{"formula": "SnO2 (tetragonal, P42/mnm) with 2.08% Si occupancy of the Sn site (5.7×10²⁰ cm⁻³)", "case": "periodic array of neutral dopants, at the undoped r2SCAN lattice, no spin-orbit coupling", "xc": "r²SCAN", "remark": "not checked against measurements", "root-mean-square matrix element for electron scattering by dopants, multiplied by the cell volume, at wavevector transfer 0.57 Å⁻¹ and 1.07 eV from the band edge [eV Å³]": 43}
{"formula": "4H-SiC (space group P6₃mc) in which As replaces 2.08% of the Si atoms (1.0×10²¹ cm⁻³)", "case": "periodic array of neutral dopants, site beside 4 C (quasi-cubic), at the undoped r2SCAN lattice, site symmetry 3m, no spin-orbit coupling", "xc": "TASK on r2SCAN geometries", "remark": "not checked against measurements; another form is close in energy, and other methods may prefer it", "root-mean-square matrix element for electron scattering by dopants, multiplied by the cell volume, at wavevector transfer 1.18 Å⁻¹ and 0.00 eV from the band edge [eV Å³]": 22}
{"formula": "InAs (space group F-43m) doped with Al to 1.1×10²¹ cm⁻³ (6.25% substitution of In)", "case": "periodic array of neutral dopants, at the undoped r2SCAN+rVV10 lattice, no spin-orbit coupling", "xc": "TASK on r2SCAN geometries", "remark": "not checked against measurements", "root-mean-square matrix element for electron scattering by dopants, multiplied by the cell volume, at wavevector transfer 1.03 Å⁻¹ and 1.19 eV from the band edge [eV Å³]": 32}
{"formula": "crystalline InGaZnO4 (R3m) at a substitutional Nb doping level of 1.4×10²¹/cm³ (Zn-site fraction 11.1%)", "case": "crystal with Ga and Zn in separate layers, periodic array of neutral dopants, at the undoped r2SCAN lattice, no spin-orbit coupling", "xc": "TASK on r2SCAN geometries", "remark": "not checked against measurements", "root-mean-square matrix element for electron scattering by dopants, multiplied by the cell volume, at wavevector transfer 0.73 Å⁻¹ and 1.51 eV from the band edge [eV Å³]": 17}
{"formula": "H-doped ZnO (P63mc, 2.78% of O sites substituted, 1.2×10²¹ cm⁻³)", "case": "periodic array of neutral dopants, at the undoped r2SCAN lattice, site symmetry 3m, no spin-orbit coupling", "xc": "LAK on r2SCAN geometries", "remark": "not checked against measurements; another form is close in energy, and other methods may prefer it", "root-mean-square matrix element for electron scattering by dopants, multiplied by the cell volume, at wavevector transfer 0.60 Å⁻¹ and 1.05 eV from the band edge [eV Å³]": 150}
{"formula": "SiC (polytype 3C, space group F-43m, dopant Sb, C-site dopant occupancy 6.25%, concentration 3.0×10²¹ cm⁻³)", "case": "periodic array of neutral dopants, at the undoped r2SCAN lattice, no spin-orbit coupling", "xc": "HSE06 on r2SCAN geometries", "remark": "not checked against measurements", "root-mean-square matrix element for electron scattering by dopants, multiplied by the cell volume, at wavevector transfer 1.44 Å⁻¹ and 0.00 eV from the band edge [eV Å³]": 140}
{"formula": "InGaZnO4 (R3m) with Lu on 25% of the Ga sites (3.1×10²¹ cm⁻³)", "case": "crystal with Ga and Zn in separate layers, periodic array of neutral dopants, at the undoped r2SCAN lattice, no spin-orbit coupling", "xc": "TASK on r2SCAN geometries", "remark": "not checked against measurements", "root-mean-square matrix element for electron scattering by dopants, multiplied by the cell volume, at wavevector transfer 1.12 Å⁻¹ and 2.69 eV from the band edge [eV Å³]": 66}
{"formula": "Se-doped ZnO (P63mc, 2.78% of O sites substituted, 1.2×10²¹ cm⁻³)", "case": "periodic array of neutral dopants, at the undoped r2SCAN lattice, no spin-orbit coupling", "xc": "LAK on r2SCAN geometries", "remark": "not checked against measurements", "root-mean-square matrix element for electron scattering by dopants, multiplied by the cell volume, at wavevector transfer 0.60 Å⁻¹ and 1.05 eV from the band edge [eV Å³]": 43}
{"formula": "SnO2 (P42/mnm) with H on 1.56% of the O sites (8.6×10²⁰ cm⁻³)", "case": "periodic array of neutral dopants, at the undoped r2SCAN lattice, no spin-orbit coupling", "xc": "TASK on r2SCAN geometries", "remark": "not checked against measurements", "root-mean-square matrix element for electron scattering by dopants, multiplied by the cell volume, at wavevector transfer 0.66 Å⁻¹ and 1.28 eV from the band edge [eV Å³]": 200}
{"formula": "Nb-substituted SnO2 (P42/mnm, Sn-site dopant fraction x = 4.17%, N_Nb = 1.1×10²¹ cm⁻³)", "case": "periodic array of neutral dopants, at the undoped r2SCAN lattice, no spin-orbit coupling", "xc": "LAK on r2SCAN geometries", "remark": "not checked against measurements; dopant states pin the Fermi level, so the carrier count is an estimate", "root-mean-square matrix element for electron scattering by dopants, multiplied by the cell volume, at wavevector transfer 0.65 Å⁻¹ and 1.50 eV from the band edge [eV Å³]": 63}
{"formula": "crystalline InGaZnO4 (R3m) at a substitutional Hf doping level of 1.4×10²¹/cm³ (Zn-site fraction 11.1%)", "case": "crystal with Ga and Zn in separate layers, periodic array of neutral dopants, at the undoped r2SCAN lattice, no spin-orbit coupling", "xc": "TASK on r2SCAN geometries", "remark": "not checked against measurements", "root-mean-square matrix element for electron scattering by dopants, multiplied by the cell volume, at wavevector transfer 0.73 Å⁻¹ and 1.51 eV from the band edge [eV Å³]": 10}
{"formula": "ZnO (P63mc) with Lu on 2.78% of the Zn sites (1.2×10²¹ cm⁻³)", "case": "periodic array of neutral dopants, at the undoped r2SCAN lattice, no spin-orbit coupling", "xc": "HSE06 on r2SCAN geometries", "remark": "not checked against measurements", "root-mean-square matrix element for electron scattering by dopants, multiplied by the cell volume, at wavevector transfer 0.60 Å⁻¹ and 1.05 eV from the band edge [eV Å³]": 28}
{"formula": "crystalline InGaZnO4 (R3m) at a substitutional Ta doping level of 1.4×10²¹/cm³ (Ga-site fraction 11.1%)", "case": "crystal with Ga and Zn in separate layers, periodic array of neutral dopants, at the undoped r2SCAN lattice, no spin-orbit coupling", "xc": "r²SCAN", "remark": "not checked against measurements", "root-mean-square matrix element for electron scattering by dopants, multiplied by the cell volume, at wavevector transfer 0.73 Å⁻¹ and 1.51 eV from the band edge [eV Å³]": 56}
{"formula": "heavily doped SiGe (F-43m) with 3.12% substitution of Si by C ([C] = 7.3×10²⁰ cm⁻³)", "case": "ordered alloy, periodic array of neutral dopants, at the undoped r2SCAN lattice, no spin-orbit coupling", "xc": "r²SCAN", "remark": "not checked against measurements", "root-mean-square matrix element for electron scattering by dopants, multiplied by the cell volume, at wavevector transfer 0.57 Å⁻¹ and 0.04 eV from the band edge [eV Å³]": 4}
{"formula": "In2O3 (Ia-3) with La on 3.12% of the In sites (9.5×10²⁰ cm⁻³)", "case": "periodic array of neutral dopants, site beside 6 O, at the undoped r2SCAN lattice, site symmetry 2, no spin-orbit coupling", "xc": "TASK on r2SCAN geometries", "remark": "not checked against measurements; another form is close in energy, and other methods may prefer it", "root-mean-square matrix element for electron scattering by dopants, multiplied by the cell volume, at wavevector transfer 0.62 Å⁻¹ and 1.21 eV from the band edge [eV Å³]": 63}
{"formula": "Si3Ge in the P-4m2 structure with 0.694% substitution of Si by Sn (2.5×10²⁰ cm⁻³)", "case": "ordered alloy, periodic array of neutral dopants, site beside 2 Si and 2 Ge, at the undoped r2SCAN lattice, site symmetry mm2, no spin-orbit coupling", "xc": "LAK on r2SCAN geometries", "remark": "not checked against measurements; another form is close in energy, and other methods may prefer it", "root-mean-square matrix element for electron scattering by dopants, multiplied by the cell volume, at wavevector transfer 0.38 Å⁻¹ and 0.18 eV from the band edge [eV Å³]": 14}
{"formula": "Sb-substituted SnO2 (P42/mnm, Sn-site dopant fraction x = 6.25%, N_Sb = 1.7×10²¹ cm⁻³)", "case": "periodic array of neutral dopants, at the undoped r2SCAN lattice, no spin-orbit coupling", "xc": "HSE06 on r2SCAN geometries", "remark": "not checked against measurements", "root-mean-square matrix element for electron scattering by dopants, multiplied by the cell volume, at wavevector transfer 0.82 Å⁻¹ and 1.90 eV from the band edge [eV Å³]": 100}
{"formula": "SiC (polytype 3C, space group F-43m, dopant P, C-site dopant occupancy 6.25%, concentration 3.0×10²¹ cm⁻³)", "case": "periodic array of neutral dopants, at the undoped r2SCAN lattice, no spin-orbit coupling", "xc": "LAK on r2SCAN geometries", "remark": "not checked against measurements", "root-mean-square matrix element for electron scattering by dopants, multiplied by the cell volume, at wavevector transfer 1.44 Å⁻¹ and 0.00 eV from the band edge [eV Å³]": 79}
{"formula": "crystalline InGaZnO4 (R3m) at a substitutional Ca doping level of 1.4×10²¹/cm³ (Zn-site fraction 11.1%)", "case": "crystal with Ga and Zn in separate layers, periodic array of neutral dopants, at the undoped r2SCAN lattice, no spin-orbit coupling", "xc": "HSE06 on r2SCAN geometries", "remark": "not checked against measurements", "root-mean-square matrix element for electron scattering by dopants, multiplied by the cell volume, at wavevector transfer 0.73 Å⁻¹ and 1.51 eV from the band edge [eV Å³]": 22}
{"formula": "Si3Ge in the P-4m2 structure with 3.12% substitution of Ge by Sn (3.8×10²⁰ cm⁻³)", "case": "ordered alloy, periodic array of neutral dopants, at the undoped r2SCAN lattice, no spin-orbit coupling", "xc": "LAK on r2SCAN geometries", "remark": "not checked against measurements", "root-mean-square matrix element for electron scattering by dopants, multiplied by the cell volume, at wavevector transfer 0.57 Å⁻¹ and 0.21 eV from the band edge [eV Å³]": 2}
{"formula": "heavily doped SiGe (F-43m) with 1.56% substitution of Ge by Sn ([Sn] = 3.7×10²⁰ cm⁻³)", "case": "ordered alloy, periodic array of neutral dopants, at the undoped r2SCAN lattice, no spin-orbit coupling", "xc": "LAK on r2SCAN geometries", "remark": "not checked against measurements", "root-mean-square matrix element for electron scattering by dopants, multiplied by the cell volume, at wavevector transfer 0.57 Å⁻¹ and 0.04 eV from the band edge [eV Å³]": 11}
{"formula": "Si3Ge in the P-4m2 structure with 6.25% substitution of Ge by Te (7.5×10²⁰ cm⁻³)", "case": "ordered alloy, periodic array of neutral dopants, at the undoped r2SCAN lattice, no spin-orbit coupling", "xc": "LAK on r2SCAN geometries", "remark": "not checked against measurements", "root-mean-square matrix element for electron scattering by dopants, multiplied by the cell volume, at wavevector transfer 0.57 Å⁻¹ and 0.21 eV from the band edge [eV Å³]": 49}
{"formula": "heavily doped SiGe (F-43m) with 3.7% substitution of Ge by C ([C] = 8.7×10²⁰ cm⁻³)", "case": "ordered alloy, periodic array of neutral dopants, at the undoped r2SCAN lattice, no spin-orbit coupling", "xc": "LAK on r2SCAN geometries", "remark": "not checked against measurements", "root-mean-square matrix element for electron scattering by dopants, multiplied by the cell volume, at wavevector transfer 1.07 Å⁻¹ and 0.12 eV from the band edge [eV Å³]": 44}
{"formula": "Si (Fd-3m) with Te on 1.56% of the Si sites (7.7×10²⁰ cm⁻³)", "case": "periodic array of neutral dopants, at the undoped r2SCAN lattice, no spin-orbit coupling", "xc": "HSE06 on r2SCAN geometries", "remark": "not checked against measurements", "root-mean-square matrix element for electron scattering by dopants, multiplied by the cell volume, at wavevector transfer 0.58 Å⁻¹ and 0.04 eV from the band edge [eV Å³]": 35}